crystal & space group & theory & computed energy band gap [eV] & experimental value \\
\hline
MnAlI3 & R-3 & r2SCAN+U+rVV10 & 1.7 & - \\
Al1 Ga1 In2 P4 & No. 17 & r2SCAN+rVV10 & 1.9 & Al0.25Ga0.25In0.5P (alloy, F-43m): band gap = 2.25 eV (disordered alloy, at direct-indirect crossover composition) \\
Be1 La3 N3 & No. 123 & r2SCAN & 0.0 & - \\
Cd1 H6 Mg2 & No. 136 & HSEsol & 3.3 & - \\
Ca1 Cu5 O12 V2 & No. 3 & r2SCAN & 0.0 & - \\
Be3 N4 W1 & No. 121 & DD-r2SCANH with spin-orbit coupling & 4.7 & - \\
Co3 Ni2 Te1 & No. 176 & r2SCAN & 0.0 & - \\
orthorhombic InVO$_{4}$ & - & HSE06 & 4.7 & - \\
Mg1 N2 Ti1 & No. 62 & HSE06 & 1.6 & - \\
LaCu3Ga2Rh2O12 & Pn-3 & DD-r2SCANH with spin-orbit coupling & 0.5 & - \\
Ge1 Mg2 O4 & No. 74 & r2SCAN+rVV10 & 3.8 & Ge1 Mg2 O4 (spinel, Fd-3m): optical gap = 5.1 eV (film, spectroscopic ellipsometry) \\
YHI2 & P63/mmc & HSE06 & 3.6 & - \\
Ag2 Au3 C3 Ti4 & No. 194 & PBEsol & 0.0 & - \\
Cd2 In2 Te5 & No. 5 & DD-r2SCANH with spin-orbit coupling & 1.4 & - \\
ordered GeTe$_{0.5}$Se$_{0.5}$ & No. 160 & HSE06 & 0.4 & - \\
MgSi2C2 & R-3m & HSE06 & 0.9 & - \\